Computed values

cubic perovskite strontium stannate by HSE06@PBE → theoretical widest gap near the Fermi level 2.703 eV, theoretical gap between filled and empty levels 2.703 eV; vs observed: SrSnO3 (Pnma): band gap 4.16 eV